DFT results

When an In atom (bonded to 5 O; 2.53 Å from the defect) at interstitial H (charge +1; as a hydroxyl; nearest metals Zn at 2.3 Å, Zn at 2.4 Å, Zn at 2.4 Å, In at 2.5 Å and Ga at 3.0 Å) in a-In–Ga–Zn–O with cation ratio In:Ga:Zn = 4:2:3 is calculated with r2SCAN (remark: such values missed their lab check, which had only other elements; a learned potential made the glass), the C_Q(¹¹⁵In) is -160 MHz and the EFG asymmetry parameter η is 0.69. When an In atom (bonded to 6 O and 1 H; to 6 O without the defect; 2.30 Å from the defect) at an O vacancy holding two H (charge 0; as two H on metals; the missing O was bonded to 4 In; nearest metals In at 2.1 Å, In at 2.2 Å, In at 2.6 Å, In at 2.6 Å and In at 3.5 Å) in amorphous In-Ga oxide (In:Ga = 2:1) is calculated with LAK on r2SCAN geometries (remark: such values missed their lab check, which had only other elements; a learned potential made the glass), the C_Q(¹¹⁵In) is -263 MHz. We ran r2SCAN on an In atom (with a share of the trapped electrons; neighbours O at 2.10, 2.16 and 2.25 Å; nearest metal In at 2.81 Å; 2.71 Å from the defect) at interstitial H (charge -1; as a hydroxyl; nearest metals Zn at 2.4 Å, Zn at 2.5 Å, In at 2.7 Å, In at 2.8 Å and Ga at 3.2 Å) in InGaZnO<sub>4</sub> (amorphous, quench rate = 270 K/ps) (remark: such values missed their lab check, which had only other elements; a learned potential made the glass; metals trap two of the electrons, and in HSE06 such forms are almost never as stable as charge +1) and found that its C_Q(¹¹⁵In) is -370 MHz and its EFG asymmetry parameter η is 0.62. When an In atom (bonded to 4 O; 3.10 Å from the defect) at an O vacancy holding two H (charge 0; as two H on metals; the missing O was bonded to 2 In and 1 Ga; nearest metals Ga at 1.9 Å, In at 2.1 Å, In at 2.2 Å, Ga at 3.6 Å and In at 3.7 Å) in In-Ga-O in the amorphous phase (In:Ga at. ratio 1:1) is calculated with r2SCAN (remark: such values missed their lab check, which had only other elements; a learned potential made the glass), the C_Q(¹¹⁵In) is -334 MHz and the EFG asymmetry parameter η is 0.72. We ran r2SCAN on an In atom (bonded to 5 O at 2.05 to 2.29 Å) in amorphous In-Ga-Zn oxide (In:Ga:Zn = 10:1:1) (defect-free, quenched sample 3) (remark: such values missed their lab check, which had only other elements; a learned potential made the glass; the sign means little, as η is near 1) and found that its C_Q(¹¹⁵In) is -269 MHz and its EFG asymmetry parameter η is 0.93. We ran r2SCAN on an In atom (bonded to 6 O; to 7 O without the defect; 3.61 Å from the defect) at an O vacancy (charge 0; the missing O was bonded to 3 In and 1 Zn; nearest metals Zn at 1.8 Å, In at 1.9 Å, In at 2.1 Å, In at 2.2 Å and In at 3.6 Å) in a-In–Ga–Zn–O with cation ratio In:Ga:Zn = 2:1:1 (remark: such values missed their lab check, which had only other elements; a learned potential made the glass; includes a lasting rearrangement of the glass) and found that its C_Q(¹¹⁵In) is -162 MHz and its EFG asymmetry parameter η is 0.85. We ran HSE06 on r2SCAN geometries on an In atom (bonded to 6 O; to 7 O without the defect; 3.92 Å from the defect) at an O vacancy (charge +2; the missing O was bonded to 2 In and 2 Zn; nearest metals In at 2.0 Å, Zn at 2.3 Å, Zn at 2.3 Å, In at 3.0 Å and Zn at 3.4 Å) in a-In–Ga–Zn–O with cation ratio In:Ga:Zn = 3:1:1 (remark: such values missed their lab check, which had only other elements; a learned potential made the glass; includes a lasting rearrangement of the glass) and found that its C_Q(¹¹⁵In) is 352 MHz. We ran r2SCAN with semicore states on an In atom (bonded to 6 O at 2.13 to 2.39 Å) in a-In–Ga–Zn–O with cation ratio In:Ga:Zn = 5:1:3 (quenched, defect-free, sample ID 2) (remark: such values missed their lab check, which had only other elements; a learned potential made the glass) and found that its C_Q(¹¹⁵In) is -151 MHz. We ran LAK on r2SCAN geometries on an In atom (bonded to 6 O; to 5 O without the defect; 3.70 Å from the defect) at an O vacancy holding one H (charge +1; as H on metal; the missing O was bonded to 3 In and 1 Ga; nearest metals In at 2.1 Å, In at 2.4 Å, In at 2.5 Å, Ga at 3.2 Å and Ga at 3.4 Å) in In-Ga-O in the amorphous phase (In:Ga at. ratio 3:1) (remark: such values missed their lab check, which had only other elements; a learned potential made the glass; includes a lasting rearrangement of the glass) and found that its C_Q(¹¹⁵In) is 235 MHz. We ran HSE06 on r2SCAN geometries on an In atom (bonded to 4 O at 1.99 to 2.17 Å) in a-In–Ga–Zn–O with cation ratio In:Ga:Zn = 3:1:2 (quenched, defect-free, sample ID 4) (remark: such values missed their lab check, which had only other elements; a learned potential made the glass) and found that its C_Q(¹¹⁵In) is -384 MHz. When an In atom (bonded to 5 O; 2.75 Å from the defect) at interstitial H (charge -1; as a hydroxyl; nearest metals Zn at 2.3 Å, Zn at 2.4 Å, Zn at 2.5 Å, In at 2.8 Å and Zn at 3.0 Å) in In-Zn-O in the amorphous phase (In:Zn at. ratio 1:2) is calculated with LAK on r2SCAN geometries (remark: such values missed their lab check, which had only other elements; a learned potential made the glass; metals trap two of the electrons, and in HSE06 such forms are almost never as stable as charge +1), the C_Q(¹¹⁵In) is 80 MHz. When an In atom (bonded to 6 O; to 5 O without the defect; 3.87 Å from the defect) at an O vacancy (charge +2; the missing O was bonded to 2 In and 1 Ga; nearest metals Ga at 2.0 Å, In at 2.0 Å, In at 2.9 Å, In at 3.4 Å and Ga at 3.5 Å) in a-In–Ga–Zn–O with cation ratio In:Ga:Zn = 1:2:1 is calculated with LAK on r2SCAN geometries (remark: such values missed their lab check, which had only other elements; a learned potential made the glass; includes a lasting rearrangement of the glass), the C_Q(¹¹⁵In) is 197 MHz. We ran LAK on r2SCAN geometries on an In atom (bonded to 6 O; 3.83 Å from the defect) at an O vacancy holding one H (charge +1; as H on metal; the missing O was bonded to 2 In and 2 Ga; nearest metals In at 2.0 Å, Ga at 2.3 Å, In at 2.3 Å, Ga at 2.4 Å and In at 2.9 Å) in amorphous In-Ga-Zn oxide (In:Ga:Zn = 3:2:1) (remark: such values missed their lab check, which had only other elements; a learned potential made the glass; the sign means little, as η is near 1) and found that its C_Q(¹¹⁵In) is -334 MHz. We ran r2SCAN with semicore states on an In atom (bonded to 6 O at 2.14 to 2.36 Å) in a-In–Ga–Zn–O with cation ratio In:Ga:Zn = 1:1:2 (quenched, defect-free, sample ID 3) (remark: such values missed their lab check, which had only other elements; a learned potential made the glass) and found that its C_Q(¹¹⁵In) is -200 MHz. When an In atom (bonded to 5 O; to 6 O without the defect; 2.22 Å from the defect) at an O vacancy (charge 0; the missing O was bonded to 2 In, 1 Ga and 1 Zn; nearest metals In at 1.9 Å, In at 2.2 Å, Ga at 2.4 Å, Zn at 3.0 Å and Zn at 3.4 Å) in amorphous In-Ga-Zn oxide (In:Ga:Zn = 2:1:3) is calculated with HSE06 on r2SCAN geometries (remark: such values missed their lab check, which had only other elements; a learned potential made the glass; includes a lasting rearrangement of the glass), the C_Q(¹¹⁵In) is 249 MHz. When an In atom (neighbours O at 2.12, 2.17, 2.19 and 2.22 Å; H at 1.83 Å; nearest metal In at 3.13 Å; 1.83 Å from the defect) at an O vacancy holding one H (charge +1; as H on metal; the missing O was bonded to 3 In; nearest metals In at 2.1 Å, In at 2.3 Å, In at 3.1 Å, In at 3.7 Å and In at 3.9 Å) in amorphous In<sub>2</sub>O<sub>3</sub> is calculated with r2SCAN (remark: such values missed their lab check, which had only other elements; a learned potential made the glass; includes a lasting rearrangement of the glass), the C_Q(¹¹⁵In) is 150 MHz and the EFG asymmetry parameter η is 0.58.